Computed values

1. rutile SnO2 in P42/mnm, Si on Sn's site: DD-RSH-CAM shortest Si–O separation, defect charge +2 1.69 angstrom, displacement of Si from the lattice site in charge state +2 0.31 angstrom, shortest Si–O separation, defect charge +1 1.75 angstrom, displacement of Si from the lattice site in charge state +1 0.20 angstrom, shortest Si–O separation, defect charge 0 1.85 angstrom, displacement of Si from the lattice site in charge state 0 0.00 angstrom
2. gas-phase ligand exchange ScCp2Cl + BH3 → ScHCp2 + BH2Cl: collision-limit rate theory on ωB97M-V//ωB97X-D3(BJ) (remark: not checked against measurements; no saddle was found, and the real rate may be far lower) log10 of an upper limit on the reaction probability per collision at 100 °C in the high-pressure limit -15.6, log10 of an upper limit on the reaction probability per collision at 200 °C in the high-pressure limit -12.2, log10 of an upper limit on the reaction probability per collision at 300 °C in the high-pressure limit -10.0, log10 of an upper limit on the reaction probability per collision at 400 °C in the high-pressure limit -8.4
3. clean (0001) surface of ruthenium, reaction RuCpEt(CO)2 → C9H9O2Ru* + H* (by C-H scission; RuCpEt(CO)2 = dicarbonyl(cyclopentadienyl)(ethyl)ruthenium) at a full inhibitor layer of acetic acid (bound by AcOH → C2H3O2* + ½ H2; 7.6 per nm²), 1.57 nm² cell, gas at 10 Pa: transition-state theory on rev-vdW-DF2//r2SCAN+rVV10 (remark: not checked against measurements; from a constrained structure, not a true saddle; the inhibitors move aside, over an unknown barrier; with estimated vibrations) log10[k(250 °C)/s⁻¹] for the adsorbed precursor state reacting -24.0
4. first transition state in the aqueous cleavage of the Si-N bond of SiH3-NHSiH3 (a cluster model of hydrogen-rich nitride or polysilazane) by OH⁻, 3 further explicit waters, etchant at 1 mol/L, associative path; at this point: Si-O forms: B3LYP-D4/C-PCM length of the Si–N bond to the leaving group 1.730 angstrom, magnitude of the imaginary frequency ν‡ 78 cm-1, r(Si–O, forming) 2.683 angstrom, angle of the bond being formed to the leaving-group bond 77 °
5. M-phase (P21/c) HfO2 (010) film with 7 layers of metal ions and vacuum on both sides, bare: r2SCAN+rVV10 (remark: not checked against measurements) tensile (+) or compressive (−) surface stress along the cell's 5.09 Å axis 1.06 N/m, tension-positive surface stress at right angles to the cell's 5.09 Å side 5.18 N/m, abs. shear surface stress (along the 5.09 Å cell axis) 0.34 N/m
6. Σ83 (119)[1-10] symmetric tilt grain boundary in rock-salt TiC: DFT (r2SCAN) (remark: not checked against measurements; a lower structure may exist) separation energy 2.34 J/m²
7. MeOH adsorbed on α-cristobalite SiO2(101) with 4.9 F per nm², coverage 0.61 per nm², intact: ωB97M-V//r2SCAN+rVV10 (remark: not checked against measurements) binding energy to the surface (negative if bound) -0.44 eV
8. gaseous Re(OH)2, name: dihydroxorhenium: B2GP-PLYP-D3(BJ)//ωB97X-D3(BJ) (remark: not checked against measurements) VDE of the anion 1.66 eV
9. gas-phase reaction Mn(OAc)2 → Mn(OAc) + OAc: PBE0-D3(BJ) min. d(Mn-O) to the dissociating ligand, reactant structure 2.086 angstrom, largest Mn-O separation between the centre and the leaving ligand in the reactant 2.090 angstrom, total Wiberg-Mayer bond order to the dissociating ligand 0.53, q_Bader(LG), reactant (LG = leaving group) -0.75 e, unrelaxed electronic dissociation energy 471 kJ/mol
10. a-SiOCN (11 at.% H, Si40O40N18C10H14 supercell), reaction Si-N + H2 → Si-H + H-N of one molecule with one Si-N bond, at one 1.73 Å bond picked as typical, with the attacked Si bonded to 2 O, 1 N and 1 C, and the leaving N to 3 Si at angles of 116° and 118° to the bond: rev-vdW-DF2 on r2SCAN+rVV10 geometries (remark: barely checked against measurements; the glass is a bond-switching model; probably about 0.2 eV too low, to judge by coupled cluster on molecules; the attacked bond doesn't fully break) saddle-point energy (isolated molecule + pristine glass taken as zero) 2.61 eV, activation energy relative to the molecule's lowest-energy state next to the bond 2.78 eV
11. Cu in No. 225, phosphorus atoms randomly occupying copper lattice sites, 12.0 per 100 lattice sites: DFT-PBEsol typical d_NN(P–P) 3.01 angstrom, typical separation of P from its nearest Cu neighbour 2.37 angstrom, typical d_NN(Cu–Cu) 2.49 angstrom
12. fluorine substituting for oxygen in amorphous indium zinc oxide with In:Zn = 1:2, at an O site originally bonded to Zn at 2.02 Å, Zn at 2.04 Å, In at 2.09 Å, In at 2.16 Å: hybrid DFT (HSE06) (remark: a learned potential made the glass; not checked against measurements; one site in one model) reaction energy E_r for occupying the vacant O site from ½F2 (charge state going from 0 to +1, electron chemical potential at the CBM, negative if downhill) -4.59 eV, reaction energy E_r for occupying the vacant O site from ½F2 (charge state going from +2 to +1, electron chemical potential at the CBM, negative if downhill) -4.06 eV
13. (Mg, O)-codoped rock-salt GaN with 2.08% of the cations replaced by Mg and 2.08% of the anions by O, stress-free, one quasi-random Ga47MgN47O cell: r2SCAN+rVV10 (remark: the same calculation in HSE06 missed its lab check) computed bandgap (counting any defect levels) 1.3 eV
14. gas-phase ion-pair formation e⁻ + OPh → Ph⁺ + O⁻ + e⁻, parent molecule: phenoxyl radical: PBE0-D3(BJ)//ωB97X-D3(BJ) (remark: not checked against measurements) 0 K thermochemical threshold energy 12.32 eV
15. wurtzite AlN, aluminum-site tin, net spin 0 μB at charge +1 and 1 μB at charge 0: r2SCAN + one-dimensional multiphonon theory with HSE06 coupling (remark: one charge is never the lowest (negative U); from an extrapolated curve; near or past the s-wave limit, so it only shows fast capture; such values missed their lab check badly, and real capture can be far faster) electron capture cross-section σ_n at room temperature via direct multiphonon emission, defect charge q = +1 before capture 4e-12 cm²
16. tetragonal (P42/nmc) HfO2 with Gd on 6.25% of the cation sites and compensating vacancies on 1.56% of the O sites, clamped to the polar phase's (001) plane at -1% biaxial strain, in its own lowest orientation, one quasi-random Hf30Gd2O63 cell: r2SCAN+rVV10 (remark: not checked against measurements; the tetragonal cell is distorted, and is tetragonal only on average; the atoms moved further after the cell was relaxed, which leaves some stress) shortest axis of the pseudocubic unit cell 4.986 angstrom, median of the three pseudocubic lattice parameters 5.100 angstrom, length of the longest pseudocubic cell edge 5.198 angstrom